Simulation summary

PdNiZn2 (space group P4/mmm), +1.6% uniaxial strain along [110], other dimensions held by PBEsol -> DOS near E_F (about ±0.2 eV) 0.416 states/eV per atom, average electron speed at the Fermi level 5.776 10⁵ m/s
ordered Al0.5In1.5O3 (space group R3), (10-10) in-plane biaxial strain of -1% by PBE (remark: doubtful) -> reciprocal of the direction-averaged inverse hole effective mass 2.376 m_0
W2Mo2S5Se3, two-dimensional crystal by LDA (remark: doubtful) -> CBM depth below vacuum 4.00 eV
BaLaBiCl8 (space group C2), under uniaxial strain of +1% in the [010] direction by HSE06@PBE -> computed minimum direct band gap 4.454 eV
Al5B2N7 (space group R3m) by PET-OMat-S (machine-learned potential) -> volume per atom 9.4 Å3/atom
lead metasilicate (PbSiO3) (space group Pm-3m) by HSE06 -> computed minimum direct band gap 4.290 eV
MgHfSi2O7 (space group C2) by PBE -> minimum first-shell coordination distance d_min of Hf 2.041 Å, longest Hf bond length in the first coordination shell 2.141 Å
In6Se5S, sheet by GLLB-SC -> reciprocal of the direction-averaged inverse hole effective mass 4.276 m_0
Al3B5N8 (space group Pmm2), under 1 GPa by HSE06@PBE -> computed minimum direct band gap 4.209 eV
fluorite-type silica (space group Fm-3m) by r2SCAN (remark: doubtful: it includes the strain energy of another functional's geometry) -> energy difference ΔE with respect to the P212121 phase 1297 meV per atom
half-Heusler ZrCoAs by LDA -> volume per atom 15.6 Å3/atom
SnCdTe2, two-dimensional crystal by PBEsol -> DOS near E_F (about ±0.2 eV) 0.379 states/eV per atom
HfNbO4 (space group P2_1) by PBEsol -> average Nb-site bond length (7 nearest neighbors) 2.102 Å
SnGe7 (space group P3m1) by PBEsol -> a 4.082 Å, c lattice constant 13.44 Å, ρ 5.369 g cm⁻³, mean nearest-neighbour (NN) spacing 2.483 Å
Bi3PO7 (space group P-1) by PBE -> computed band gap 2.17 eV
InTe (space group C2/m), on the lattice of InSe by optB88-vdW -> lowest Γ-point phonon frequency excluding acoustic modes (imaginary reported as negative) 38.38 1/cm